Computed values

DFT (r2SCAN) predicts that tetragonal Ni$_{9}$Cu$_{2}$Ga [P4/mmm, tetragonal] has a plasma energy ħω_p of 4.99 eV, an rms Fermi velocity ⟨v_F²⟩^(1/2) of 3.77 ×10⁵ m/s, an interconnect figure of merit ρλ of 9.03 ×10⁻¹⁶ Ω m², a min. plasma freq. of 4.87 eV, a Drude plasma energy (maximum over directions) of 5.04 eV and an electrical resistivity times electron mean free path (ρ·λ) for transport along the best axis of 8.70 ×10⁻¹⁶ Ω m².
DFT (r2SCAN) gives orthorhombic Mn$_{5}$CuAl$_{6}$ [Cmmm, orthorhombic] a plasma energy ħω_p of 3.46 eV, an rms Fermi velocity ⟨v_F²⟩^(1/2) of 4.21 ×10⁵ m/s, an interconnect figure of merit ρλ of 18.8 ×10⁻¹⁶ Ω m², a min. plasma freq. of 2.81 eV, a Drude plasma energy (maximum over directions) of 4.03 eV and an electrical resistivity times electron mean free path (ρ·λ) for transport along the best axis of 16.0 ×10⁻¹⁶ Ω m².
r2SCAN+rVV10 predicts that hexagonal Sr$_{2}$ZnAs$_{2}$ [P$\bar{6}$m2, hexagonal] has a plasma energy ħω_p of 0.80 eV, an rms Fermi velocity ⟨v_F²⟩^(1/2) of 2.43 ×10⁵ m/s, an interconnect figure of merit ρλ of 281 ×10⁻¹⁶ Ω m², a min. plasma freq. of 0.25 eV, a Drude plasma energy (maximum over directions) of 0.96 eV and an electrical resistivity times electron mean free path (ρ·λ) for transport along the best axis of 215 ×10⁻¹⁶ Ω m².
DFT (r2SCAN) predicts that hexagonal YCu$_{2}$Zn$_{3}$ [P6/mmm, hexagonal] has a plasma energy ħω_p of 5.62 eV, an rms Fermi velocity ⟨v_F²⟩^(1/2) of 6.42 ×10⁵ m/s, an interconnect figure of merit ρλ of 10.9 ×10⁻¹⁶ Ω m², a min. plasma freq. of 5.22 eV, a Drude plasma energy (maximum over directions) of 6.32 eV and an electrical resistivity times electron mean free path (ρ·λ) for transport along the best axis of 9.13 ×10⁻¹⁶ Ω m².
DFT (r2SCAN) gives monoclinic Ta$_{3}$CS$_{3}$ [P2$_{1}$/m, monoclinic] a plasma energy ħω_p of 2.98 eV, an rms Fermi velocity ⟨v_F²⟩^(1/2) of 4.60 ×10⁵ m/s, an interconnect figure of merit ρλ of 28.8 ×10⁻¹⁶ Ω m², a min. plasma freq. of 1.16 eV, a Drude plasma energy (maximum over directions) of 4.86 eV and an electrical resistivity times electron mean free path (ρ·λ) for transport along the best axis of 11.8 ×10⁻¹⁶ Ω m².
DFT (r2SCAN) predicts that rhombohedral SrRh$_{12}$Si$_{6}$ [R$\bar{3}$m, rhombohedral] has a plasma energy ħω_p of 3.10 eV, an rms Fermi velocity ⟨v_F²⟩^(1/2) of 3.38 ×10⁵ m/s, an interconnect figure of merit ρλ of 18.6 ×10⁻¹⁶ Ω m², a min. plasma freq. of 3.09 eV, a Drude plasma energy (maximum over directions) of 3.13 eV and an electrical resistivity times electron mean free path (ρ·λ) for transport along the best axis of 18.4 ×10⁻¹⁶ Ω m².
DFT (r2SCAN) predicts that U2SbN2 [I4/mmm] has a plasma energy ħω_p of 1.39 eV, an rms Fermi velocity ⟨v_F²⟩^(1/2) of 1.78 ×10⁵ m/s, an interconnect figure of merit ρλ of 49.2 ×10⁻¹⁶ Ω m², a min. plasma freq. of 1.13 eV, a Drude plasma energy (maximum over directions) of 1.50 eV and an electrical resistivity times electron mean free path (ρ·λ) for transport along the best axis of 43.4 ×10⁻¹⁶ Ω m².
DFT (r2SCAN) predicts that monoclinic Ni$_{3}$Sn$_{5}$Sb [P2/m, monoclinic] has a plasma energy ħω_p of 4.66 eV, an rms Fermi velocity ⟨v_F²⟩^(1/2) of 6.55 ×10⁵ m/s, an interconnect figure of merit ρλ of 15.7 ×10⁻¹⁶ Ω m², a min. plasma freq. of 3.47 eV, a Drude plasma energy (maximum over directions) of 5.38 eV and an electrical resistivity times electron mean free path (ρ·λ) for transport along the best axis of 11.8 ×10⁻¹⁶ Ω m².
DFT (r2SCAN) predicts that monoclinic AgBiSn$_{2}$S$_{4}$ [P2/m, monoclinic] has a plasma energy ħω_p of 1.03 eV, an rms Fermi velocity ⟨v_F²⟩^(1/2) of 4.15 ×10⁵ m/s, an interconnect figure of merit ρλ of 218 ×10⁻¹⁶ Ω m², a min. plasma freq. of 0.90 eV, a Drude plasma energy (maximum over directions) of 1.16 eV and an electrical resistivity times electron mean free path (ρ·λ) for transport along the best axis of 188 ×10⁻¹⁶ Ω m².
DFT (r2SCAN) predicts that Ag5Ge [Cmmm] has a plasma energy ħω_p of 6.76 eV, an rms Fermi velocity ⟨v_F²⟩^(1/2) of 10.2 ×10⁵ m/s, an interconnect figure of merit ρλ of 11.3 ×10⁻¹⁶ Ω m², a min. plasma freq. of 6.43 eV, a Drude plasma energy (maximum over directions) of 7.21 eV and an electrical resistivity times electron mean free path (ρ·λ) for transport along the best axis of 10.2 ×10⁻¹⁶ Ω m².
DFT (r2SCAN) predicts that cubic Hf$_{4}$Ni$_{7}$Ge$_{6}$ [Im$\bar{3}$m, cubic] has a plasma energy ħω_p of 2.42 eV, an rms Fermi velocity ⟨v_F²⟩^(1/2) of 2.13 ×10⁵ m/s, an interconnect figure of merit ρλ of 20.0 ×10⁻¹⁶ Ω m² and a degree of transport spin polarisation of 31 %.
DFT (r2SCAN) gives tetragonal Sc$_{2}$MnIr$_{5}$B$_{2}$ [P4/mbm, tetragonal] a plasma energy ħω_p of 2.06 eV, an rms Fermi velocity ⟨v_F²⟩^(1/2) of 2.78 ×10⁵ m/s, an interconnect figure of merit ρλ of 35.1 ×10⁻¹⁶ Ω m², a min. plasma freq. of 1.63 eV, a Drude plasma energy (maximum over directions) of 2.73 eV and an electrical resistivity times electron mean free path (ρ·λ) for transport along the best axis of 19.2 ×10⁻¹⁶ Ω m².
DFT (r2SCAN) gives CaGeSi [P2/m] a plasma energy ħω_p of 1.85 eV, an rms Fermi velocity ⟨v_F²⟩^(1/2) of 4.23 ×10⁵ m/s, an interconnect figure of merit ρλ of 69.6 ×10⁻¹⁶ Ω m², a min. plasma freq. of 1.59 eV, a Drude plasma energy (maximum over directions) of 2.24 eV and an electrical resistivity times electron mean free path (ρ·λ) for transport along the best axis of 56.4 ×10⁻¹⁶ Ω m².
DFT (r2SCAN) predicts that tetragonal PdCuAgAu [P4mm, tetragonal] has a plasma energy ħω_p of 6.87 eV, an rms Fermi velocity ⟨v_F²⟩^(1/2) of 10.2 ×10⁵ m/s, an interconnect figure of merit ρλ of 11.1 ×10⁻¹⁶ Ω m², a min. plasma freq. of 6.74 eV, a Drude plasma energy (maximum over directions) of 7.14 eV and an electrical resistivity times electron mean free path (ρ·λ) for transport along the best axis of 11.1 ×10⁻¹⁶ Ω m².
DFT (r2SCAN) gives tetragonal La$_{2}$CoIrN [P4/mmm, tetragonal] a plasma energy ħω_p of 3.03 eV, an rms Fermi velocity ⟨v_F²⟩^(1/2) of 4.37 ×10⁵ m/s, an interconnect figure of merit ρλ of 25.2 ×10⁻¹⁶ Ω m², a min. plasma freq. of 2.03 eV, a Drude plasma energy (maximum over directions) of 4.39 eV and an electrical resistivity times electron mean free path (ρ·λ) for transport along the best axis of 13.2 ×10⁻¹⁶ Ω m².
DFT (r2SCAN) predicts that orthorhombic Pd$_{2}$AgAu$_{5}$ [Pbam, orthorhombic] has a plasma energy ħω_p of 6.29 eV, an rms Fermi velocity ⟨v_F²⟩^(1/2) of 9.21 ×10⁵ m/s, an interconnect figure of merit ρλ of 12.1 ×10⁻¹⁶ Ω m², a min. plasma freq. of 6.23 eV, a Drude plasma energy (maximum over directions) of 6.31 eV and an electrical resistivity times electron mean free path (ρ·λ) for transport along the best axis of 11.8 ×10⁻¹⁶ Ω m².